Formula & Space group & Case & Functional & Remark & Result & experiment \\
\hline
ilmenite-type zinc metagermanate & - & - & HSE06 hybrid DFT & - & calculated smallest direct gap 4.602 eV; hole mass (harmonic mean over directions) 1.996 m_e & - \\
MnCrFe2 & No. 225 & - & DFT (PBEsol) & - & elastic Debye temperature 511.5 K & - \\
Hf4B2GeZn & No. 187 & - & HSE06 hybrid DFT & - & lowest optical phonon at the zone centre (negative if imaginary) 37.33 cm⁻¹ & - \\
TiHfMgO5 & No. 36 & +2.4% equibiaxial strain in (001), other strain components zero & DFT (PBEsol) & - & hole mass (harmonic mean over directions) 1.024 m_e; energy relative to the unstrained cell 16.75 meV/atom; mean in-plane stress, positive in tension 8.989 GPa & - \\
Mo11W & No. 71 & sheared by +3.6% between the [001] and [010] axes & r2SCAN meta-GGA & - & mean distance to the nearest neighbour 2.685 Å; shortest distance from W to its first shell of neighbours 2.691 Å; longest distance from W to its first shell of neighbours 2.779 Å & - \\
Ni2Ir2GeSi & P4/mmm & - & PBEsol+DMFT & - & largest lasting moment of a d shell in the paramagnet 0.064 μB; largest instantaneous moment of a d shell 0.981 μB; mass enhancement of the quasiparticles 1.118 & - \\
Hg3MgS2Se2 & No. 166 & - & DFT (PBEsol) & - & energy of formation -0.4 eV/atom & - \\
Bi2Pb2S5 & No. 156 & 36% unlike-species pairs, P3m1 ordering & rev-vdW-DF2 & - & density 6.948 g/cm³; mean distance to the nearest neighbour 2.836 Å; lattice constant a 4.100 Å; lattice constant c 32.59 Å & Bi2Pb2S5 (cosalite, Pnma): density = 7.17 g/cm³ (calculated from lattice parameters) \\
W2NbS5Te & No. 8 & - & GFN1-xTB (tight binding) & - & volume 17 Å³/atom & - \\
Ga7As6Sb & R3m & - & DFT (PBEsol) & - & energy of formation -0.3 eV/atom & - \\
Ga2Ru3B2 & No. 65 & uniaxially strained by +1.2% along [001] & r2SCAN meta-GGA & - & volume 11 Å³/atom & - \\
Co2IrSi2 & P3m1 & - & PET-OMat-S (machine-learned potential) & without LO-TO splitting & top optical phonon 380 cm-1 & - \\
orthorhombic perovskite VCaO3 & - & under 8 GPa pressure & PBEsol+DMFT & - & largest lasting moment of a d shell in the paramagnet 0.415 μB; largest instantaneous moment of a d shell 1.571 μB; mass enhancement of the quasiparticles 1.667 & - \\
Ba2PbTiO6 & Fm-3m & +3% biaxial strain in the (001) plane & DFT (PBEsol) & - & mean electronic relative permittivity 6.348; long-wavelength refractive index (mean over directions) 2.520 & - \\
Ba2CdN2 & I4/mmm & +0.5% uniaxial strain along [110] & r2SCAN meta-GGA & - & volume 24 Å³/atom & - \\
BaTeBr & Immm & - & HSE06 hybrid DFT & - & density 4.769 g/cm³; mean distance to the nearest neighbour 3.113 Å; lattice constant a 4.857 Å; lattice constant b 6.244 Å; lattice constant c 15.84 Å; mean distance from the Te site to its first shell of neighbours 2.783 Å & - \\
CaN6 & P21/m & - & HSE06+BSE & - & binding energy of the lowest direct exciton 1.977 eV; refractive index at 589 nm with excitons 1.866 & - \\
Pt2CoCr & No. 123 & +4.5% equibiaxial strain in (001), other strain components zero & PBEsol+DMFT & - & calculated band gap 0.0 eV & - \\
SnCdPb2Te4 & No. 22 & - & DFT (PBEsol) & doubtful: it relaxed to a cell whose proportions differ from the given one's by over 8% & density of states within about 0.4 eV of the Fermi level 0.099 states/eV per atom; energy relative to the I4/mmm order -8.857 meV/atom & - \\
ZrTaCa2O6 & No. 146 & - & DFT (PBEsol) & - & density of states within about 0.2 eV of the Fermi level 0.292 states/eV per atom & - \\
Sc4GeTe3 & No. 221 & +2% (001) biaxial strain & PET-MAD-S 1.6 (machine-learned potential) & - & energy relative to the unstrained cell 10.32 meV/atom; mean in-plane stress, positive in tension 3.201 GPa & - \\
Ca3Sr3As4N2 & No. 189 & - & r2SCAN meta-GGA & - & energy of formation -0.9 eV/atom & - \\
C4H5NO4S & P-1 & +2% biaxial strain in the (100) plane & PET-MAD-S 1.6+D3(BJ) (machine-learned potential) & - & energy relative to the unstrained cell 0.440 meV/atom; mean in-plane stress, positive in tension 0.315 GPa & - \\
C13H10N4O5 & No. 5 & under 2 GPa pressure & r2SCAN+D3(BJ) & - & longest distance from O to its first shell of neighbours 1.234 Å; change in volume -8.559 % & - \\
Pd2CdIn5 & Amm2 & at 2 GPa & r2SCAN meta-GGA & - & longest distance from Cd to its first shell of neighbours 2.861 Å; change in volume -2.885 % & - \\
AlCu2Ti & No. 194 & +0.75% (0001) biaxial strain & r2SCAN meta-GGA & - & lattice constant a 4.139 Å; lattice constant c 7.567 Å; density 5.974 g/cm³; mean distance to the nearest neighbour 2.483 Å; shortest distance from Al to its first shell of neighbours 2.482 Å; longest distance from Al to its first shell of neighbours 2.482 Å & - \\
paraelectric thiourea (CH4N2S) & - & under 6 GPa pressure & r2SCAN+D3(BJ) & - & calculated smallest direct gap 3.365 eV & - \\
SnSi7C2 & No. 8 & +1.6% (001) biaxial strain & DFT (PBEsol) & - & density of states within about 0.2 eV of the Fermi level 0.059 states/eV per atom; energy relative to the unstrained cell 5.722 meV/atom; mean in-plane stress, positive in tension 3.380 GPa & - \\
Cu5Sn2S7 & No. 5 & -1.2% (100) biaxial strain & r2SCAN meta-GGA & - & calculated band gap 0.0 eV & Cu5Sn2S7 (C2): optical gap = 1.45 eV (film, direct, p-type, 5.3e20 cm-3 holes, Tauc plot) \\
wurtzite germanium carbide & - & - & DFT (PBEsol) & - & energy relative to the R3m structure 2.06 meV/atom & - \\
Ir2ZrSi2 & No. 139 & - & r2SCAN meta-GGA & - & bulk modulus 228 GPa & - \\
Zr2TiS2Se4 & P3m1 & - & rVV10 & - & volume 24 Å³/atom & - \\